DFT results

cubic BeCd₃S₄ in P-43m, antisite S on the Cd sublattice; r²SCAN with HSE06 band edges (remark: further charges may be stable); unpaired electrons (charge +2) 0.00; unpaired electrons (charge +1) 1; unpaired electrons (charge 0) 0.00; unpaired electrons (charge -2) 0.00
trigonal In₂Sc₄O₉ in P-3c1, O vacancy, site 6f at 0.31 0 0.25; r²SCAN with HSE06 band edges; unpaired electrons (charge +2) 0.00; unpaired electrons (charge +1) 1; unpaired electrons (charge 0) 0.00; unpaired electrons (charge -1) 1; unpaired electrons (charge -2) 0.00
Ca3WO6 in R-3, W on Ca's site; r²SCAN with HSE06 band edges (remark: further charges may be stable); unpaired electrons (charge +4) 0.00; unpaired electrons (charge +3) 1; unpaired electrons (charge +2) 2; unpaired electrons (charge +1) 3; unpaired electrons (charge 0) 2; unpaired electrons (charge -2) 0.00
rhombohedral antimony triiodide, native I interstitial; r²SCAN+rVV10 with HSE06 band edges (remark: further charges may be stable); unpaired electrons (charge +3) 2; unpaired electrons (charge +1) 0.00; unpaired electrons (charge -1) 0.00
zinc-blende GaAs in F-43m, Sb on Ga's site; r²SCAN with HSE06 band edges; unpaired electrons (charge +2) 0.00; unpaired electrons (charge +1) 1; unpaired electrons (charge 0) 0.00
triclinic GaBi₂₅O₃₉ in P1, Bi vacancy, site 1a at 0.25 0.07 0.58; r²SCAN with HSE06 band edges (remark: further charges may be stable); unpaired electrons (charge +3) 2; unpaired electrons (charge +2) 1; unpaired electrons (charge -3) 0.00
3C-silicon carbide in F-43m, Mg on the Si site; r²SCAN with HSE06 band edges (remark: further charges may be stable); unpaired electrons (charge -1) 1; unpaired electrons (charge -2) 0.00
ErCuS2 in Pnma, Ni on Cu's site; r²SCAN with HSE06 band edges; unpaired electrons (charge +1) 2; unpaired electrons (charge 0) 1; unpaired electrons (charge -1) 0.00
In3AlP4 in P-43m, interstitial P; r²SCAN with HSE06 band edges; unpaired electrons (charge +3) 0.00; unpaired electrons (charge +1) 0.00; unpaired electrons (charge 0) 1; unpaired electrons (charge -1) 0.00
monoclinic YSbSe₃ in P2₁/m, F on the Se site, site 2e at 0.1 0.25 0.66; r²SCAN+rVV10 with HSE06 band edges; unpaired electrons (charge +1) 0.00; unpaired electrons (charge 0) 1; unpaired electrons (charge -1) 0.00
kyanite-type Al2GeO5 in P-1, Co on Al's site, site 2i at 0.04 0.32 0.3; r²SCAN with HSE06 band edges; unpaired electrons (charge +1) 1; unpaired electrons (charge 0) 0.00; unpaired electrons (charge -1) 3
tetragonal Bi₂ErO₄Cl in P4/mmm, O vacancy; r²SCAN with HSE06 band edges (remark: further charges may be stable); unpaired electrons (charge +2) 0.00; unpaired electrons (charge +1) 1